Br₄F₂Rb₂Ti (space group I4/mmm) by HSE06 hybrid DFT => calculated band gap 2.70 eV